DFT results

- cubic La2O3 in Ia-3, Zr on La's site, on the 8a site with 6 O neighbours at a mean 2.45 Å, in the growth that favours it most, with chemical potentials relative to the elements of -0.1 eV for Zr and -0.47 eV for La: r2SCAN with HSE06 band edges (remark: a lower state may be missing; not checked against measurements) defect formation energy at the valence band maximum (q = +1) -3.50 eV, midgap formation energy -1.04 eV
- wurtzite CdSe in P63mc, vanadium (V, which isn't a vacancy) on Cd's site, in the growth that favours it most, with chemical potentials relative to the elements of -1.16 eV for V and -0.46 eV for Cd: r2SCAN+rVV10 with HSE06 band edges (remark: not checked against measurements) defect formation energy at the valence band maximum (q = +3) 0.31 eV, defect formation energy at the valence band maximum (q = +2) -0.07 eV, defect formation energy at the valence band maximum (q = +1) -0.21 eV, defect formation energy at the valence band maximum (q = 0) 1.22 eV, midgap formation energy 0.58 eV
- rhombohedral AlF3, Ag_i defect, with the pure elements as reservoirs: HSE (remark: a lower state may be missing; the guest may have taken a host atom's site; not checked against measurements) defect formation energy at the valence band maximum (q = -1) 15.20 eV
- alpha-Bi2Te3, Pt_Bi defect, in the growth that favours it most, with chemical potentials relative to the elements of -0.6 eV for Pt and -0.16 eV for Bi: r2SCAN+rVV10 with HSE06 band edges (remark: not checked against measurements) defect formation energy at the valence band maximum (q = +1) 0.81 eV, defect formation energy at the valence band maximum (q = 0) 1.43 eV, defect formation energy at the valence band maximum (q = -1) 2.14 eV, midgap formation energy 1.23 eV
- tetragonal ordered Mg0.5Zn0.5Se in #115, As_Se defect, an ordered alloy, with the pure elements as reservoirs: HSE (remark: not checked against measurements) defect formation energy at the valence band maximum (q = -1) 3.93 eV
- 2H-MoSe2, Ag_Mo defect, in the growth that favours it most, with chemical potentials relative to the elements of -0.16 eV for Ag and -2.17 eV for Mo: r2SCAN+rVV10 with HSE06 band edges (remark: not checked against measurements) defect formation energy at the valence band maximum (q = 0) 3.58 eV, defect formation energy at the valence band maximum (q = -1) 4.27 eV, defect formation energy at the valence band maximum (q = -2) 5.37 eV, defect formation energy at the valence band maximum (q = -3) 6.85 eV, midgap formation energy 3.58 eV
- monoclinic WO3 in #14, Sr_W defect, with the pure elements as reservoirs: HSE (remark: a hybrid suits this metal reservoir poorly; not checked against measurements) defect formation energy at the valence band maximum (q = -4) 13.46 eV
- rhombohedral YOF in #166, Ca_Y defect, in the growth that favours it most, with chemical potentials relative to the elements of -5.71 eV for Ca and -8.04 eV for Y: r2SCAN with HSE06 band edges + a polaron self-interaction correction (remark: not checked against measurements) defect formation energy at the valence band maximum (q = 0) 1.56 eV
- zinc-blende ZnS, Bi_S defect, in the growth that favours it most, with chemical potentials relative to the elements of 0 eV for Bi and -1.97 eV for S: r2SCAN with HSE06 band edges (remark: an unsure finite-size correction; not checked against measurements) defect formation energy at the valence band maximum (q = +4) 1.08 eV, defect formation energy at the valence band maximum (q = +3) 0.68 eV
- HfZrO4 in Cmmm, interstitial Mn, with the pure elements as reservoirs: HSE (remark: a lower state may be missing; an unsure finite-size correction; a hybrid suits this metal reservoir poorly; not checked against measurements) defect formation energy at the valence band maximum (q = +5) -9.69 eV
- monoclinic ordered Ga0.125Al0.875N in #8, Pd_Ga defect, an ordered alloy, in the growth that favours it most, with chemical potentials relative to the elements of -1.05 eV for Pd and -0.27 eV for Ga: r2SCAN with HSE06 band edges (remark: an unsure finite-size correction; not checked against measurements) defect formation energy at the valence band maximum (q = -3) 17.08 eV
- CaF2 in Fm-3m, interstitial Ag, in the growth that favours it most, with chemical potentials relative to the elements of 0 eV for Ag: r2SCAN with HSE06 band edges (remark: a lower state may be missing; the guest may have taken a host atom's site; not checked against measurements) defect formation energy at the valence band maximum (q = -1) 13.20 eV
- Mg3CdTe4 in P-43m, interstitial C, an ordered alloy, in the growth that favours it most, with chemical potentials relative to the elements of 0 eV for C: r2SCAN+rVV10 with HSE06 band edges (remark: a lower state may be missing; not checked against measurements) defect formation energy at the valence band maximum (q = +2) 4.10 eV, defect formation energy at the valence band maximum (q = +1) 4.37 eV, defect formation energy at the valence band maximum (q = 0) 5.16 eV, defect formation energy at the valence band maximum (q = -1) 7.14 eV, defect formation energy at the valence band maximum (q = -2) 9.68 eV, midgap formation energy 5.16 eV
- luzonite Ga0.75Al0.25As in #215, Ag_Ga defect, an ordered alloy, in the growth that favours it most, with chemical potentials relative to the elements of 0 eV for Ag and -0.9 eV for Ga: r2SCAN with HSE06 band edges (remark: not checked against measurements) defect formation energy at the valence band maximum (q = 0) 1.80 eV, defect formation energy at the valence band maximum (q = -1) 2.22 eV, defect formation energy at the valence band maximum (q = -2) 3.03 eV, midgap formation energy 1.36 eV
- tetragonal BaTiO3, Ce_Ti defect, in the growth that favours it most, with chemical potentials relative to the elements of -4.51 eV for Ce and -4.41 eV for Ti: r2SCAN with HSE06 band edges (remark: the perfect host is probably unstable at 0 K; not checked against measurements) defect formation energy at the valence band maximum (q = 0) 0.73 eV, midgap formation energy 0.73 eV
- zinc-blende BP in #216, Bi_P defect, in the growth that favours it most, with chemical potentials relative to the elements of 0 eV for Bi and -0.7 eV for P: r2SCAN with HSE06 band edges (remark: not converged with the cell's size; the defect may not keep this charge in a larger cell; not checked against measurements) defect formation energy at the valence band maximum (q = +2) 4.15 eV, defect formation energy at the valence band maximum (q = +1) 3.63 eV
- tetragonal ordered In0.5Al0.5P in #115, Nb_Al defect, in the growth that favours it most, with chemical potentials relative to the elements of -1.45 eV for Nb and -0.74 eV for Al: r2SCAN with HSE06 band edges (remark: not checked against measurements) defect formation energy at the valence band maximum (q = +2) 1.28 eV, defect formation energy at the valence band maximum (q = +1) 1.62 eV, defect formation energy at the valence band maximum (q = 0) 2.50 eV, defect formation energy at the valence band maximum (q = -1) 4.64 eV, midgap formation energy 2.50 eV
- fluorite CeO2, Ru substituting for Ce, μi = μi(pure element) for every species: HSE (remark: a hybrid suits this metal reservoir poorly; not checked against measurements) defect formation energy at the valence band maximum (q = +4) 5.22 eV, defect formation energy at the valence band maximum (q = +3) 5.41 eV, defect formation energy at the valence band maximum (q = +2) 6.26 eV, defect formation energy at the valence band maximum (q = +1) 8.30 eV, defect formation energy at the valence band maximum (q = -1) 12.92 eV, defect formation energy at the valence band maximum (q = -2) 16.03 eV
- cubic ordered Mg0.25Zn0.75Se in #215, Hf_Zn defect, an ordered alloy, in the growth that favours it most, with chemical potentials relative to the elements of -1.25 eV for Hf and 0 eV for Zn: r2SCAN with HSE06 band edges (remark: not checked against measurements) defect formation energy at the valence band maximum (q = +2) -1.52 eV, defect formation energy at the valence band maximum (q = +1) 0.34 eV, defect formation energy at the valence band maximum (q = 0) 2.89 eV, defect formation energy at the valence band maximum (q = -1) 5.84 eV, defect formation energy at the valence band maximum (q = -2) 8.86 eV, midgap formation energy 1.12 eV
- FeSi-type RuSi in #198, Pt_i defect, in the growth that favours it most, with chemical potentials relative to the elements of -0.5 eV for Pt: r2SCAN with HSE06 band edges (remark: an unsure finite-size correction; a lower state may be missing; not checked against measurements) defect formation energy at the valence band maximum (q = +2) 5.45 eV, defect formation energy at the valence band maximum (q = +1) 5.37 eV, defect formation energy at the valence band maximum (q = 0) 5.70 eV, defect formation energy at the valence band maximum (q = -1) 6.17 eV, defect formation energy at the valence band maximum (q = -2) 6.73 eV, midgap formation energy 5.70 eV
- InSb-I, Li_In defect, in the growth that favours it most, with chemical potentials relative to the elements of -0.98 eV for Li and -0.41 eV for In: r2SCAN+rVV10 with HSE06 band edges (remark: an unsure finite-size correction; not checked against measurements) defect formation energy at the valence band maximum (q = -2) 1.80 eV, midgap formation energy 1.44 eV
- tetragonal PbTiO3 in P4mm, Ca on Ti's site, in the growth that favours it most, with chemical potentials relative to the elements of -5.89 eV for Ca and -8.05 eV for Ti: r2SCAN with HSE06 band edges (remark: not converged with the cell's size; not checked against measurements) defect formation energy at the valence band maximum (q = 0) 2.82 eV, defect formation energy at the valence band maximum (q = -2) 3.43 eV, midgap formation energy 0.38 eV
- orthorhombic ordered Mg0.5Zn0.5O in #26, Be_Mg defect, an ordered alloy, in the growth that favours it most, with chemical potentials relative to the elements of -4.85 eV for Be and -4.85 eV for Mg: r2SCAN with HSE06 band edges (remark: the host itself is unstable; the chemical potentials are unsure; not checked against measurements) defect formation energy at the valence band maximum (q = +2) 0.64 eV, defect formation energy at the valence band maximum (q = 0) 0.42 eV, midgap formation energy 0.42 eV
- cubic ordered Ga0.25Al0.75P in #215, Gd_Al defect, an ordered alloy, in the growth that favours it most, with chemical potentials relative to the elements of -2.64 eV for Gd and -0.44 eV for Al: r2SCAN with HSE06 band edges (remark: the guest's 4f shell is frozen; not checked against measurements) defect formation energy at the valence band maximum (q = 0) 2.45 eV, midgap formation energy 2.45 eV